Calculated properties

transition-state theory on ωB97M-V//r2SCAN+rVV10 predicts that the reaction O-H* + Ru(tmm)(CO)3 → O-Ru(CO)3(tmm·H)* (Ru(tmm)(CO)3 = tricarbonyl(trimethylenemethane)ruthenium) at a full inhibitor layer of aniline (bound by aniline + OH* → C6H6N* + H2O; 4.2 per nm²) on amorphous HfO2 with 6.7 OH per nm² (1.19 nm² cell, gas at 10 Pa) (remark: not checked against measurements; from a constrained structure, not a true saddle; one patch of a glass that a learned potential made; with estimated vibrations) has a log10 of the surface reaction rate constant relative to the adsorbed state, k in s⁻¹, T = 250 °C of -33.7.
transition-state theory on ωB97M-V//r2SCAN+rVV10 predicts that the reaction O-[C4H12NSi]* + Hf(OiPr)4 → O-Hf(OiPr)3* + [C4H12NSi]OiPr (Hf(OiPr)4 = tetraisopropoxohafnium) at a full inhibitor layer of bis(dimethylamino)dimethylsilane (bound by SiMe2(NMe2)2 + H* → SiC4H12N* + C2H7N; 2.1 per nm²), less one molecule per cell, on amorphous SiO2 with 4.1 OH/nm² (1.45 nm² cell, gas at 10 Pa) (remark: not checked against measurements; an unconfirmed saddle; crowded by its periodic images; one patch of a glass that a learned potential made; the reference layer relaxed to a lower form; the slab has a lower form; with estimated vibrations) has a log10 of the surface reaction rate constant relative to the adsorbed state, k in s⁻¹, T = 250 °C of -2.4.